Computed values

Sr2Cu3Sn5 intermetallic [Ibam] | DFT-r2SCAN | volume 24 Å³/atom
GdFe2GeC [Cmcm], (112) surface | DFT-r2SCAN | work function 3.9 eV